Calculated properties

B2GP-PLYP-D3(BJ)//ωB97X-D3(BJ) predicts that the gas-phase dissociation Rh(acac)2 → Rh(acac) + acac (acac: acetylacetonato) (remark: not checked against measurements; a ground state's spin is unsure) has a BDE at 0 K of 4.19 eV.
harmonic transition-state theory on rev-vdW-DF2 predicts that the reaction CH3CCH* → CH3CC* + H* on Si-terminated CoSi2(111) (remark: this method missed its lab check on barriers; a much lower path may exist) has a log10(k<sub>1</sub>/s⁻¹), forward step, T = 200 °C of -2.7, a log10(k<sub>1</sub>/s⁻¹), forward step, T = 300 °C of 0.1, a log10(k<sub>1</sub>/s⁻¹), forward step, T = 400 °C of 2.2, a log10 of the reverse reaction rate per site in s⁻¹ at unit coverages and 300 °C of 5.8 and a log10 of the reactive sticking coefficient at 300 °C of 0.0.